First-principles data

## Pb3Zr2TiO9 (lead zirconium titanium oxide) (Cm)
r²SCAN results
elastic constant (C46): 12.9 GPa

## Tb2Ni3B6 (Cmmm)
r²SCAN results
states at the Fermi level: 0.31 per eV per atom

## TiNiIrGa (I-4m2)
r²SCAN results
absorption of a small sphere in water (400 to 700 nm): 10 μm²/μm³
absorption of a small sphere in water (700 to 1350 nm): 2.8 μm²/μm³

## ScMnNiGe2 (I-4m2)
r²SCAN results
log moment slope with log volume: 0.60
hydrostatic bulk modulus: 114 GPa

## ThCr2Si2-type Co2PuSi2
r²SCAN results
nearest neighbours (Co–Si): 2.25 Å
nearest neighbours (Pu–Si): 3.01 Å

## CeIrH6 (cerium iridium hydride) (R-3m)
r²SCAN results
electron effective mass: 19.00 electron masses

## intermetallic Ba2SrMg (P4/mmm)
r²SCAN results
elastic constant (C11): 22.0 GPa
elastic constant (C12): 6.7 GPa
elastic constant (C13): 8.9 GPa
elastic constant (C33): 16.8 GPa
elastic constant (C44): 10.5 GPa
elastic constant (C66): 10.0 GPa

## Nd(NO3)(SO4)·3H2O (P21/m)
r2SCAN+rVV10 results
distance to the next valence band: 0.00 eV

## Ca4Th3PuN8 (calcium thorium plutonium nitride) (R-3m)
r²SCAN results
effective density of valence states at 300 K: 1.4e+19 per cm³
distance to the next valence band of its spin: 0.11 eV
distance to the valence top of the other spin: 0.61 eV

## AgPuS2 (silver plutonium sulfide) (P21/m)
r²SCAN results
magnetic moment: 0.0 μB per atom

## intermetallic V2Mo3Cr (Cmmm)
r²SCAN results
permittivity at 633 nm (ε1): -0.74
permittivity at 633 nm (ε2): 32

## intermetallic La6ZnIn (I4/mmm)
r²SCAN results
nearest neighbours (La–In): 3.33 Å
nearest neighbours (La–Zn): 3.33 Å
nearest neighbours (La–La): 3.67 Å

## Cs3Sm2TmSe6 (cesium samarium thulium selenide) (C2/m)
r2SCAN+rVV10 results
electron effective mass: 0.47 electron masses

## C16H12N4S2 (P-1)
r2SCAN+rVV10 results
mean Bader basin volume (C): 10.0 Å³
mean Bader basin volume (H): 5.4 Å³
mean Bader basin volume (N): 15.3 Å³
mean Bader basin volume (S): 32.1 Å³

## Ga2BaB2O7 (Cmcm)
r2SCAN with spin–orbit coupling results
valence spin splitting: 0.00 meV
valence spin splitting coefficient α: 0.00 eV Å
conduction spin splitting: 0.00 meV
conduction spin splitting coefficient α: 0.00 eV Å

## RbPdF3 (rubidium palladium fluoride) (Pm-3m)
r²SCAN results
distance to the next valence band of its spin: 0.00 eV

## C10H40Mn2N10S6Sn2 (P-1)
r2SCAN+rVV10 results
formation energy: -0.3 eV per atom

## intermetallic Ca2Zn4In3Al (P-4m2)
r²SCAN results
colour CIELAB (L*): 82
colour CIELAB (a*): 1
colour CIELAB (b*): 3
colour CIELAB (C*): 3

## La2Pd4PtGe3 (lanthanum palladium platinum germanide) (P-4m2)
r²SCAN results
electrons per atom (filled shells, Pt 5d): 9.1
band centre from the Fermi level (filled shells, Pt 5d): -2.90 eV
electrons per atom (filled shells, Ge 4s): 1.4
band centre from the Fermi level (filled shells, Ge 4s): -8.90 eV
electrons per atom (filled shells, Ge 4p): 2.8
band centre from the Fermi level (filled shells, Ge 4p): -3.21 eV

## Ca3AuO (calcium gold oxide) (Pm-3m)
r²SCAN results
elastic constant (C11): 97.3 GPa
elastic constant (C12): 44.0 GPa
elastic constant (C44): 38.2 GPa

## ScRaNaSi2O7 (P21/m)
HSE06 results
theoretical band gap: 6.2 eV

## ZrNi2Al5 (I4/mmm)
r²SCAN results
plasma frequency: 4.21 eV
rms Fermi velocity: 5.81 ×10⁵ m/s
resistivity times mean free path: 16.7 ×10⁻¹⁶ Ω m²
lowest plasma frequency: 2.90 eV
highest plasma frequency: 4.74 eV
resistivity times mean free path along best axis: 13.3 ×10⁻¹⁶ Ω m²

## TlFe3S2O14H6 (R-3m)
r2SCAN+U results
electrons per atom (filled shells, H 1s): 0.3
band centre from the valence band top (filled shells, H 1s): -6.46 eV
electrons per atom (filled shells, S 3p): 1.2
band centre from the valence band top (filled shells, S 3p): -7.04 eV
electrons per atom (filled shells, O 2p): 5.0
band centre from the valence band top (filled shells, O 2p): -3.78 eV

## Ca3PuTi4O12 (Pm)
HSE06 results
theoretical band gap: 0.0 eV

## VFe14Ge (vanadium iron germanide) (Cmmm)
r²SCAN results
theoretical band gap: 0.0 eV

## BiBaBSe4 (C2/m)
r2SCAN+rVV10 results
quadrupole coupling size (Bi): 439 MHz
highest NQR line (Bi): 72.1 MHz
field gradient Vzz (B): 2.67 ×10²¹ V/m²
field gradient's asymmetry (B): 0.05
quadrupole coupling size (B): 2.62 MHz
highest NQR line (B): 1.31 MHz

## intermetallic Co5RhIr4 (P-1)
r²SCAN results
states at the Fermi level: 0.76 per eV per atom

## Sr3Ca12Y (P4/mmm)
r²SCAN results
elastic constant (C11): 22.6 GPa
elastic constant (C12): 14.1 GPa
elastic constant (C13): 15.4 GPa
elastic constant (C33): 21.0 GPa
elastic constant (C44): 13.6 GPa
elastic constant (C66): 15.2 GPa

## Li2BaU2S7 (lithium barium uranium sulfide) (I4/mmm)
r2SCAN shifted to the HSE06 gap results
theoretical onset above band gap: 0.12 eV
onset of direct absorption at 10 per μm: 2.24 eV
direct absorption at 589 nm: 0.55 per μm
efficiency of an ideal solar cell 0.5 μm thick by direct absorption: 19.6 %

## Cs2NaHgCl5 (cesium sodium mercury chloride) (Cmc21)
r2SCAN+rVV10 results
mean Bader basin volume (Cs): 37.5 Å³
mean Bader basin volume (Na): 9.8 Å³
mean Bader basin volume (Hg): 21.3 Å³
mean Bader basin volume (Cl): 34.8 Å³

## ScNbGaC (P-6m2)
r²SCAN results
unscreened plasma energy of free electrons: 3.87 eV
least unscreened plasma energy over polarisations: 1.29 eV
lowest plasmon: 15.76 eV
plasmonic quality −ε1/ε2 at 633 nm: 0.04
sunlight absorbed by an opaque piece: 46 %
daylight through a 10 nm film: 26 %

## C4H14F6N8S2Si (P-1)
r2SCAN+rVV10 results
mean Bader charge (Si): 3.41 e
mean Bader charge (C): 1.32 e
mean Bader charge (N): -1.31 e
mean Bader charge (H): 0.50 e
mean Bader charge (S): 0.00 e
mean Bader charge (F): -0.87 e